[r2SCAN+rVV10] C17H15ClO2 in #4: formation energy from the elements = -0.12 eV atom⁻¹
[r²SCAN] BaNi3 in #166: bulk modulus B_0 = 79 GPa
[r²SCAN] KAgF4 in #140: bulk-to-shear modulus ratio = 2.87, longitudinal elastic wave velocity (v_l) = 3.33 km s⁻¹, shear-wave speed c_s = 1.62 km s⁻¹, average speed of sound = 1.83 km s⁻¹, Debye temperature = 214 K, minimum lattice thermal conductivity = 0.57 W m⁻¹ K⁻¹
[r2SCAN+rVV10] SrAg2GeSe4 in I222: hole effective mass along the a axis = 0.27 m₀, hole effective mass along the b axis = 0.30 m₀, c-axis hole mass m_h,c = 0.72 m₀
[r²SCAN] Ta4V3Rh in #123: product of resistivity and electron mean free path along the least favourable axis = 17.2 ×10⁻¹⁶ Ω m²
[r2SCAN+rVV10] CrTaS4 in #10: abs(C_Q) for Ta = 1043 MHz, highest Ta NQR frequency = 205 MHz
[r2SCAN+U+rVV10] MnH2I2 in #12: abs(C_Q) for H = 0.225 MHz, highest H NQR frequency = 0.169 MHz, EFG V_zz (I) = -4.56 ×10²¹ V/m², (V_xx − V_yy)/V_zz at the I site = 0.04, abs(C_Q) for I = 75.9 MHz, highest I NQR frequency = 22.8 MHz
[r²SCAN] YPd4Ga2 in P42/mnm: optical reflectivity R at 450 nm = 54 %, optical reflectivity R at 550 nm = 59 %, optical reflectivity R at 633 nm = 60 %, optical reflectivity R at 650 nm = 60 %